DFT results

compound  system  method  remark  top zone-centre optical mode [1/cm]
TaS2  2D sheet  WC  without LO-TO splitting  392